Simulation summary

With MACE-MPA-0+D3(BJ) (machine-learned potential), we obtain for CdHg4STe4 (Imm2, no. 44) a formation energy per atom of -0.18 eV per atom. Calculations on HfZr2TiN4 (Cccm, no. 66) with PET-MAD-S 1.6 (machine-learned potential) yield a formation energy per atom of -1.94 eV per atom. Calculations on Gd2Eu3Al5 (Pmmn, no. 59) with PBE+U yield a formation energy per atom of -0.28 eV per atom. Calculations on SiC (P3m1) with DFT (PBE) yield a formation energy per atom of -0.04 eV per atom. Experimentally, SiC (cubic, beta, F-43m) has a formation enthalpy of -65.3 kJ/mol (298.15 K). Calculations on HfNbO4 (R-3m, no. 166) with DFT (PBE) yield a formation energy per atom of -3.01 eV per atom. Calculations on Ta3Nb4N7 (C2/m, no. 12) with DFT (PBEsol) yield a formation energy per atom of -1.17 eV per atom. Calculations on AlNbO4 (aluminium niobate) (P21, no. 4) with SevenNet-0 (machine-learned potential) yield a formation energy per atom of -2.60 eV per atom. With DFT (PBE), we obtain for Nb2S5 (P2/m, no. 10) a formation energy per atom of -0.61 eV per atom. With DFT (PBE), we obtain for Y2ScInN4 (Cmme, no. 67) a formation energy per atom of -1.22 eV per atom. With DFT-LDA, we obtain for WC-type molybdenum mononitride (remark: doubtful: it includes the strain energy of another functional's geometry) a formation energy per atom of -0.74 eV per atom. In the lab, MoN (phase not stated) shows a formation enthalpy of -70 kJ/mol. With DFT-LDA, we obtain for MgZnTe2 (Pmn21, no. 31) (remark: doubtful: it includes the strain energy of another functional's geometry) a formation energy per atom of -0.59 eV per atom. With MS2, we obtain for CoZrH3 (Cmcm, no. 63) (spins ferromagnetic) (remark: doubtful: it includes the strain energy of another functional's geometry) a formation energy per atom of -0.48 eV per atom.